clean amorphous InGaZnO4 surface, surface O atom (bonded to 3 Zn, and to Ga of the adsorbate; 1.7 Å below the adsorbate-free surface's top heavy atom) beside reacted GaEt3 (split into C4H10Ga (on O) and C2H5 (on Ga)), surface coverage 0.86 nm⁻² | r²SCAN+rVV10 (remark: one small patch, and a learned potential made the glass; other products may be lower) | shortest bond length O-Zn: 1.92 Å | longest bond length O-Zn: 2.04 Å | bond length O-Ga (to the adsorbate): 2.01 Å
amorphous SiO2 with 4.1 OH per nm², reaction [C4H12NSi]* + Mo(CO)6 → [C4H12NSi]Mo(CO)5* + CO at a full inhibitor layer of bis(dimethylamino)dimethylsilane (bound by SiMe2(NMe2)2 + H* → SiC4H12N* + C2H7N; 2.1 per nm²), 1.45 nm² cell, gas at 10 Pa | transition-state theory on r²SCAN+rVV10 (remark: not checked against measurements; one patch of a glass that a learned potential made; the slab has a lower form; with estimated vibrations) | log10 of the net rate per site in s⁻¹, ignoring competing reactions (150 °C): -13.4 | log10 of the net rate per site in s⁻¹, ignoring competing reactions (250 °C): -10.8 | log10 of the net rate per site in s⁻¹, ignoring competing reactions (350 °C): -9.1
O(2×2)/Ru(0001) surface with hcp-site O at 1/4 ML coverage, C atom (bonded to O and 2 C) of intact adsorbed acetone, surface coverage 0.99 nm⁻² | r²SCAN ΔSCF on r²SCAN+rVV10 geometries (remark: not checked against measurements) | core-level C 1s binding-energy shift (relative to C bonded to O and 2 C in gaseous acetone, after adding the adsorbate-free surface's work function): -2.60 eV | initial-state part of the C 1s shift (relative to C bonded to O and 2 C in gaseous acetone, after adding the adsorbate-free surface's work function): 1.96 eV | final-state (screening) part of the C 1s shift (relative to C bonded to O and 2 C in gaseous acetone, after adding the adsorbate-free surface's work function): -4.56 eV